Computed values

## BeSe₂Zn [Pmn2₁]
r2SCAN results
elastic modulus c44: 53.8 GPa
elastic modulus c55: 52.1 GPa
elastic modulus c66: 27.2 GPa

## MnNi5P [P4/mmm]
r2SCAN results
elastic modulus c11: 282 GPa
elastic modulus c12: 163 GPa
elastic modulus c13: 142 GPa
elastic modulus c33: 284 GPa
elastic modulus c44: 101 GPa
elastic modulus c66: 119 GPa